Calculated properties

Q: What does r²SCAN give for BaAlInPo₄ (space group No. 23)?
A: The hole mass (harmonic mean over directions) is 0.241 m_e, the shear modulus (Hill average) is 12.79 GPa, the Young's modulus (Hill average) is 32.02 GPa, the energy of mixing from BaAl2Po4 and BaIn2Po4 in the I422 structure is 2.829 meV/atom, the Poisson's ratio (Hill average) is 0.252 and the longitudinal speed of sound in a polycrystal is 2.407 km/s.

Q: What does GGA-PBEsol give for Sr₆AsP₃ (space group No. 8)?
A: The hole mass (harmonic mean over directions) is 0.329 m_e and the energy of mixing from Sr3P2 and Sr3As2 in the P-3m1 structure is 2.071 meV/atom.

Task: estimate the GGA-PBEsol result for Sr₆S₅Se (space group No. 12).
Answer: hole mass (harmonic mean over directions) 0.486 m_e, shear modulus (Hill average) 33.57 GPa, Young's modulus (Hill average) 82.81 GPa, Poisson's ratio (Hill average) 0.233 and longitudinal speed of sound in a polycrystal 4.971 km/s

Q: What does r²SCAN give for GaAl₃As₂Sb₂ (space group No. 6)?
A: The hole mass (harmonic mean over directions) is 0.305 m_e, the shear modulus (Hill average) is 38.75 GPa, the Young's modulus (Hill average) is 96.80 GPa, the Poisson's ratio (Hill average) is 0.249, the Vickers hardness (empirical estimate) is 5.851 GPa and the longitudinal speed of sound in a polycrystal is 5.158 km/s.